First-principles data

Compound; Space group; Case; Method; Result; observed
Mn2VGe; F-43m; -; r²SCAN; "theoretical density 6.76 g/cm^3; energy above the lowest-energy combination of other phases 53 meV atom⁻¹; E_coh per atom 3.95 eV atom⁻¹; DOS(EF) 0.20 per eV per atom"; -
Cs3Ca2I2Cl5; I4/mmm; -; r²SCAN; "theoretical density 3.40 g/cm^3; energy above the lowest-energy combination of other phases 0 meV atom⁻¹; E_coh per atom 3.66 eV atom⁻¹"; -
Co47PdGa16; Fmm2; -; r²SCAN; "theoretical density 8.99 g/cm^3; energy above the lowest-energy combination of other phases 88 meV atom⁻¹; E_coh per atom 4.27 eV atom⁻¹; DOS(EF) 0.85 per eV per atom"; -
La3AlCl3; Pm-3m; -; r2SCAN+rVV10; "theoretical density 4.27 g/cm^3; energy above the lowest-energy combination of other phases 27 meV atom⁻¹; E_coh per atom 4.70 eV atom⁻¹; DOS(EF) 0.22 per eV per atom"; -
GaSbO2; P63/mmc; -; r²SCAN; "theoretical density 6.82 g/cm^3; energy above the lowest-energy combination of other phases 200 meV atom⁻¹; E_coh per atom 4.16 eV atom⁻¹; DOS(EF) 0.13 per eV per atom"; -
SrCeN2; R-3m; -; r²SCAN; "theoretical density 6.19 g/cm^3; energy above the lowest-energy combination of other phases -115 meV atom⁻¹; E_coh per atom 5.24 eV atom⁻¹"; -
NaSrSnNbO6; P21; -; r2SCAN+rVV10; "theoretical density 5.57 g/cm^3; energy above the lowest-energy combination of other phases -2 meV atom⁻¹; E_coh per atom 5.72 eV atom⁻¹"; -
Ca16AgSi7O32; Cm; -; r²SCAN; "theoretical density 3.10 g/cm^3; energy above the lowest-energy combination of other phases 45 meV atom⁻¹; E_coh per atom 5.96 eV atom⁻¹"; -
ScNbRu2; Fm-3m; -; r²SCAN; "theoretical density 8.87 g/cm^3; energy above the lowest-energy combination of other phases -45 meV atom⁻¹; E_coh per atom 6.36 eV atom⁻¹; DOS(EF) 0.13 per eV per atom"; -
Zr10Ir3Pt3; P-62m; -; r²SCAN; "theoretical density 10.99 g/cm^3; energy above the lowest-energy combination of other phases 29 meV atom⁻¹; E_coh per atom 6.81 eV atom⁻¹; DOS(EF) 0.94 per eV per atom"; -
manganese phosphorus trisulfide; C2/m; -; r2SCAN+rVV10; "theoretical density 2.96 g/cm^3; energy above the lowest-energy combination of other phases -86 meV atom⁻¹; E_coh per atom 3.92 eV atom⁻¹"; -
CuTi16Sn3O40; P1; -; r²SCAN; "theoretical density 4.73 g/cm^3; energy above the lowest-energy combination of other phases 52 meV atom⁻¹; E_coh per atom 6.29 eV atom⁻¹; DOS(EF) 0.11 per eV per atom"; -
GaHf6N4; Cmcm; -; r²SCAN; "theoretical density 13.23 g/cm^3; energy above the lowest-energy combination of other phases 61 meV atom⁻¹; E_coh per atom 6.97 eV atom⁻¹; DOS(EF) 0.33 per eV per atom"; -
Nd3TiSb5; P63/mcm; -; r²SCAN; "theoretical density 7.46 g/cm^3; energy above the lowest-energy combination of other phases 43 meV atom⁻¹; DOS(EF) 0.35 per eV per atom"; -
Nd3Rh7Sb4; C2/m; -; r²SCAN; "theoretical density 9.85 g/cm^3; energy above the lowest-energy combination of other phases 8 meV atom⁻¹; DOS(EF) 0.66 per eV per atom"; -
tetragonal La2CoO4; I4/mmm; -; r²SCAN; "theoretical density 7.00 g/cm^3; E_coh per atom 6.36 eV atom⁻¹"; -
Mg6AuIn3; P21/m; -; r²SCAN; "theoretical density 5.30 g/cm^3; energy above the lowest-energy combination of other phases 36 meV atom⁻¹; E_coh per atom 2.31 eV atom⁻¹; DOS(EF) 0.35 per eV per atom"; -
Ni2ZnP; Pnma; -; r²SCAN; "theoretical density 7.44 g/cm^3; energy above the lowest-energy combination of other phases 30 meV atom⁻¹; E_coh per atom 3.93 eV atom⁻¹; DOS(EF) 0.26 per eV per atom"; -
AlHf27N27; F-43m; no spin; r²SCAN; "theoretical density 13.50 g/cm^3; E_coh per atom 7.28 eV atom⁻¹; DOS(EF) 0.281 per eV per atom"; -
RaSe2S; P-421m; -; r2SCAN+rVV10; "theoretical density 5.91 g/cm^3; energy above the lowest-energy combination of other phases 52 meV atom⁻¹; E_coh per atom 3.70 eV atom⁻¹"; -
Ti16Al48B; Fm-3m; no spin; r²SCAN; "theoretical density 3.42 g/cm^3; DOS(EF) 0.559 per eV per atom"; -
YZr4N4; Cm; -; r2SCAN+rVV10; "theoretical density 6.77 g/cm^3; E_coh per atom 7.06 eV atom⁻¹; DOS(EF) 0.341 per eV per atom"; -
Ag18Bi5PtSe18; P1; -; r2SCAN+rVV10; "theoretical density 7.83 g/cm^3; energy above the lowest-energy combination of other phases 71 meV atom⁻¹; E_coh per atom 3.14 eV atom⁻¹; DOS(EF) 0.17 per eV per atom"; -
CaW2O6; Pnma; -; HSE; "theoretical density 7.27 g/cm^3; energy above the lowest-energy combination of other phases 107 meV atom⁻¹"; -
ZrMoP; P-62m; -; r²SCAN; "theoretical density 7.57 g/cm^3; energy above the lowest-energy combination of other phases -34 meV atom⁻¹; E_coh per atom 5.97 eV atom⁻¹; DOS(EF) 0.38 per eV per atom"; -
PbCu2CdSe3S; Cm; -; r²SCAN; "theoretical density 6.06 g/cm^3; energy above the lowest-energy combination of other phases 91 meV atom⁻¹; E_coh per atom 3.17 eV atom⁻¹; DOS(EF) 0.20 per eV per atom"; -
defect chalcopyrite HgAl2Se4; I-4; -; r2SCAN+rVV10; "theoretical density 5.30 g/cm^3; energy above the lowest-energy combination of other phases -29 meV atom⁻¹; E_coh per atom 3.53 eV atom⁻¹"; HgAl2Se4 (spinel, Fd-3m): density 6.06 g/cm³ (metastable high-pressure phase, X-ray density)
Mg8Pd40BiSb7; I4/mmm; -; r²SCAN; "theoretical density 9.66 g/cm^3; energy above the lowest-energy combination of other phases 4 meV atom⁻¹; E_coh per atom 4.02 eV atom⁻¹; DOS(EF) 0.25 per eV per atom"; -
stannane; C2/c; -; rev-vdW-DF2; "theoretical density 2.56 g/cm^3; energy above the lowest-energy combination of other phases 276 meV atom⁻¹"; -
Ca2Mn2Ni15; R-3m; -; r²SCAN; "theoretical density 7.37 g/cm^3; energy above the lowest-energy combination of other phases 34 meV atom⁻¹; E_coh per atom 4.33 eV atom⁻¹; DOS(EF) 0.94 per eV per atom"; -
LaMgAg4; Cmmm; -; r²SCAN; "theoretical density 7.64 g/cm^3; energy above the lowest-energy combination of other phases 36 meV atom⁻¹; E_coh per atom 3.08 eV atom⁻¹; DOS(EF) 0.59 per eV per atom"; -
O3-NaRhO2; -; -; r²SCAN; "theoretical density 6.11 g/cm^3; energy above the lowest-energy combination of other phases -79 meV atom⁻¹; E_coh per atom 4.40 eV atom⁻¹"; -